formula & case & functional & remark & shortest Al–Ru bond length [Å] & longest Al–Ru bond [Å] & d$_{min}$(Al–Al) [Å] & length of the longest aluminum–aluminum bond [Å] & Al–Al_ads bond length [Å] \\
\hline
bare RuAl(110) surface & surface Al atom (bonded to 6 Ru and 4 Al, and to Al of the adsorbate; 0.1 Å below the adsorbate-free surface's top heavy atom) beside intact adsorbed AlCl3, adsorbed at an areal density of 1.00/nm² & r2SCAN+rVV10 & at best metastable, as a reacted form is lower & 2.49 & 2.61 & 2.83 & 2.99 & 2.67 \\